{"formula": "InSb2Sn", "sg": "P4/mmm", "xc": "optB88-vdW", "E_f [eV atom⁻¹]": 0.03}
{"formula": "CaYCu2Ga", "sg": "Imm2", "xc": "MACE-MPA-0 (machine-learned potential)", "E_f [eV atom⁻¹]": -0.32}
{"formula": "Ag4AuHf", "sg": "F-43m", "xc": "HSE06 hybrid DFT", "remark": "doubtful: it includes the strain energy of another functional's geometry", "E_f [eV atom⁻¹]": 0.10}
{"formula": "Al7Cu4Ni2Sn", "sg": "Pm", "xc": "mBEEF", "remark": "doubtful: it includes the strain energy of another functional's geometry", "E_f [eV atom⁻¹]": -0.30}
{"formula": "Al4B3Sb7", "sg": "Imm2", "xc": "PET-OMat-S (machine-learned potential)", "E_f [eV atom⁻¹]": 0.20}
{"formula": "AuF6Hf", "sg": "Fm-3m", "xc": "r2SCAN meta-GGA", "E_f [eV atom⁻¹]": -2.79}
{"formula": "AlSe2", "sg": "Pa-3", "xc": "rev-vdW-DF2", "E_f [eV atom⁻¹]": -0.54}
{"formula": "Mn6NiPd5", "sg": "Immm", "xc": "PET-OMat-S (machine-learned potential)", "remark": "not the ground state", "E_f [eV atom⁻¹]": -0.17}